crystal, space group, method, result
C10H14N8O5, Pmmn, r2SCAN+rVV10, "electrons per atom (filled shells, C 2p) 2.2; band centre from the valence band top (filled shells, C 2p) -6.28 eV; electrons per atom (filled shells, H 1s) 0.6; band centre from the valence band top (filled shells, H 1s) -6.28 eV; electrons per atom (filled shells, O 2p) 4.8; band centre from the valence band top (filled shells, O 2p) -3.10 eV"
BaMgZnSi2, I-4m2, DFT-r2SCAN, "electrons per atom (filled shells, Ba 5p) 6.0; band centre from the Fermi level (filled shells, Ba 5p) -13.79 eV; electrons per atom (filled shells, Zn 3d) 10; band centre from the Fermi level (filled shells, Zn 3d) -7.65 eV; electrons per atom (filled shells, Si 3p) 3.9; band centre from the Fermi level (filled shells, Si 3p) -2.72 eV"